DFT results

When Mg2PdPt [P4/mmm, no. 123] is calculated with the RPA on formation and cohesion (on r²SCAN's orbitals), the formation energy from exact exchange plus RPA correlation (EXX+RPA) is -0.81 eV/atom and the atomisation energy per atom within the random phase approximation (RPA) is 3.78 eV/atom.
When C8HS [P1, no. 1] is calculated with the RPA on formation and cohesion (on r²SCAN's orbitals), the formation energy from exact exchange plus RPA correlation (EXX+RPA) is 0.00 eV/atom and the atomisation energy per atom within the random phase approximation (RPA) is 6.19 eV/atom.